| Compound | System | Theory | Remark | Work of adhesion (between the lower Cu and the upper Os2Al3) [J/m²] |
|---|---|---|---|---|
| fcc Cu(111) / Os2Al3-type Os2Al3(110) junction | stack order bottom → top, 12:2 coincidence-lattice match, strained by at most 2.3%, twist angle 12° between consecutive crystals' close-packed rows | r2SCAN meta-GGA | this method missed its lab check; an idealized interface | 3.17 |